Simulation summary

At the ωB97M-V/C-PCM//B3LYP-D4 with no outer waters and a literature proton hydration energy level, the ionization equilibrium [Ce(C$_{4}$H$_{4}$O$_{6}$)(H$_{2}$O)$_{6}$]⁺ ⇌ H⁺ + [Ce(C$_{4}$H$_{4}$O$_{6}$)(OH)(H$_{2}$O)$_{5}$] in aqueous media (ligand, in any protonation state: L-tartrate) (remark: the same calculation in ωB97M-V/SMD missed its lab check) shows an acid dissociation constant (pKa) at 25 °C of 7.8.
According to ωB97M-V/SMD//B3LYP-D4 with 12 explicit outer waters plus a DLPNO-CCSD(T) correction found without them, the aqueous equilibrium [Bi(C2O4)(H2O)6]⁺ ⇌ [Bi(C2O4)(OH)(H2O)3] + 2 H2O + H⁺ (ligand, in any protonation state: oxalate) (remark: the same calculation in ωB97M-V/SMD missed its lab check; the method's mean absolute error on like measurements is 1.9 log units) has an acid dissociation constant (pKa) at 25 °C of 5.2.
At the LC-ωPBE-D3(BJ)/SMD//B3LYP-D4 with no outer waters and a literature proton hydration energy level, the ionization equilibrium [Au(HSO$_{4}$)(OH)(H$_{2}$O)$_{2}$]⁺ ⇌ H⁺ + [Au(SO$_{4}$)(OH)(H$_{2}$O)$_{2}$] in aqueous media (ligand, in any protonation state: sulfate) (remark: the same calculation in ωB97M-V/SMD missed its lab check; the method's mean absolute error on like measurements is 4.1 log units) shows an acid dissociation constant (pKa) at 25 °C of -8.5.
According to DLPNO-CCSD(T)/CBS//B3LYP-D4 plus ωB97M-V/SMD solvation with no outer waters and a literature proton hydration energy, the aqueous equilibrium [Co(C3H2O4)(H2O)4]⁺ ⇌ [Co(C3H2O4)(OH)(H2O)3] + H⁺ (ligand, in any protonation state: malonate) (remark: the same calculation in ωB97M-V/SMD missed its lab check; the method's mean absolute error on like measurements is 4.4 log units) has an acid dissociation constant (pKa) at 25 °C of 2.8.
At the PBE0-D3(BJ)/SMD//B3LYP-D4 with no outer waters and a literature proton hydration energy level, the formation of neutral [La(C$_{2}$H$_{5}$O$_{7}$P$_{2}$)(H$_{2}$O)$_{5}$] plus H$_{2}$O and H⁺ from the [La(C$_{2}$H$_{6}$O$_{7}$P$_{2}$)(H$_{2}$O)$_{6}$]⁺ cation in water (ligand, in any protonation state: 1-hydroxyethane-1,1-diphosphonate) (remark: the same calculation in ωB97M-V/SMD missed its lab check; the method's mean absolute error on like measurements is 4.1 log units) shows an acid dissociation constant (pKa) at 25 °C of 7.2.
According to r2SCAN-D4/SMD//B3LYP-D4 with no outer waters and a literature proton hydration energy, the aqueous equilibrium [Pb(C2H5O7P2)(H2O)3]⁻ ⇌ [Pb(C2H4O7P2)(H2O)]²⁻ + 2 H2O + H⁺ (ligand, in any protonation state: 1-hydroxyethane-1,1-diphosphonate) (remark: the same calculation in ωB97M-V/SMD missed its lab check; the method's mean absolute error on like measurements is 4.0 log units) has an acid dissociation constant (pKa) at 25 °C of 5.1.
At the r2SCAN-D4/SMD//B3LYP-D4 with 12 explicit outer waters level, the aqueous equilibrium [Pb(C3H2O4)(H2O)3] + 2 H2O ⇌ [Pb(C3H2O4)(OH)(H2O)4]⁻ + H⁺ (ligand, in any protonation state: malonate) (remark: the same calculation in ωB97M-V/SMD missed its lab check; the method's mean absolute error on like measurements is 2.6 log units) shows an acid dissociation constant (pKa) at 25 °C of 7.8.
According to PBE0-D3(BJ)/SMD//B3LYP-D4 with 12 explicit outer waters, the protolytic equilibrium [Zr(C$_{2}$H$_{4}$NO$_{2}$)$_{2}$(OH)$_{2}$(H$_{2}$O)$_{2}$] ⇌ H⁺ + [Zr(C$_{2}$H$_{4}$NO$_{2}$)$_{2}$(OH)$_{3}$]⁻ + H$_{2}$O in aqueous medium (ligand, in any protonation state: glycinate) (remark: the same calculation in ωB97M-V/SMD missed its lab check; the method's mean absolute error on like measurements is 2.2 log units) has an acid dissociation constant (pKa) at 25 °C of 4.1.
At the ωB97M-V/C-PCM//B3LYP-D4 with no outer waters and a literature proton hydration energy level, the deprotonation of [Cr(C$_{6}$H$_{5}$O$_{2}$)(H$_{2}$O)$_{4}$]²⁺ in water to give [Cr(C$_{6}$H$_{4}$O$_{2}$)(H$_{2}$O)$_{4}$]⁺ and H⁺ (ligand, in any protonation state: catecholate) (remark: the same calculation in ωB97M-V/SMD missed its lab check) shows an acid dissociation constant (pKa) at 25 °C of -10.9.
According to ωB97M-V/SMD//B3LYP-D4 with no outer waters and a literature proton hydration energy, H⁺ dissociation from aqueous [Fe(C$_{2}$H$_{5}$O$_{7}$P$_{2}$)(H$_{2}$O)$_{4}$]⁻ to form [Fe(C$_{2}$H$_{4}$O$_{7}$P$_{2}$)(H$_{2}$O)$_{4}$]²⁻ (ligand, in any protonation state: 1-hydroxyethane-1,1-diphosphonate) (remark: this method missed its lab check; the method's mean absolute error on like measurements is 4.1 log units) has an acid dissociation constant (pKa) at 25 °C of 9.0 and a standard Gibbs free energy of reaction at 25 °C of 51.2 kJ mol⁻¹.
At the ωB97M-V/SMD//B3LYP-D4 with 12 explicit outer waters level, the aqueous equilibrium [Ti(C2H4NO2)2(OH)2] ⇌ [TiO(C2H4NO2)2(OH)]⁻ + H⁺ (ligand, in any protonation state: glycinate) (remark: this method missed its lab check; the method's mean absolute error on like measurements is 1.6 log units) shows an acid dissociation constant (pKa) at 25 °C of 3.9 and a standard Gibbs free energy of reaction at 25 °C of 22.1 kJ mol⁻¹.
At the r2SCAN-D4/SMD//B3LYP-D4 with 12 explicit outer waters level, the solution-phase equilibrium [CeF5(H2O)2]⁻ ⇌ [CeF5(OH)]²⁻ + H2O + H⁺ in water (remark: the same calculation in ωB97M-V/SMD missed its lab check; the method's mean absolute error on like measurements is 2.6 log units) shows an acid dissociation constant (pKa) at 25 °C of 8.4.
At the PBE0-D3(BJ)/SMD//B3LYP-D4 with 12 explicit outer waters level, the aqueous equilibrium [Ce(NO3)(H2O)7]²⁺ ⇌ [Ce(NO3)(OH)(H2O)6]⁺ + H⁺ (ligand, in any protonation state: nitrate) (remark: the same calculation in ωB97M-V/SMD missed its lab check; the method's mean absolute error on like measurements is 2.2 log units) shows an acid dissociation constant (pKa) at 25 °C of 8.2.
At the ωB97M-V/SMD//B3LYP-D4 with no outer waters and a literature proton hydration energy level, the aqueous equilibrium [Pb(C6H5O2)(H2O)2]⁺ ⇌ [Pb(C6H4O2)(H2O)2] + H⁺ (ligand, in any protonation state: catecholate) (remark: this method missed its lab check; the method's mean absolute error on like measurements is 4.1 log units) shows an acid dissociation constant (pKa) at 25 °C of 3.0 and a standard Gibbs free energy of reaction at 25 °C of 17.2 kJ mol⁻¹.
According to ωB97M-V/SMD//B3LYP-D4 with 12 explicit outer waters, the loss of H⁺ from the neutral complex [Sb(C$_{6}$H$_{6}$O$_{7}$)(OH)(H$_{2}$O)] to give [Sb(C$_{6}$H$_{4}$O$_{7}$)(H$_{2}$O)$_{2}$]⁻ in water (ligand, in any protonation state: citrate) (remark: this method missed its lab check; the method's mean absolute error on like measurements is 1.6 log units) has an acid dissociation constant (pKa) at 25 °C of 5.7 and a standard Gibbs free energy of reaction at 25 °C of 32.3 kJ mol⁻¹.
At the ωB97M-V/SMD//B3LYP-D4 with no outer waters and a literature proton hydration energy level, the aqueous equilibrium [Mn(C2H7O7P2)(H2O)4]⁺ ⇌ [Mn(C2H6O7P2)(H2O)4] + H⁺ (ligand, in any protonation state: 1-hydroxyethane-1,1-diphosphonate) (remark: this method missed its lab check; the method's mean absolute error on like measurements is 4.1 log units) shows an acid dissociation constant (pKa) at 25 °C of -3.3 and a standard Gibbs free energy of reaction at 25 °C of -18.9 kJ mol⁻¹.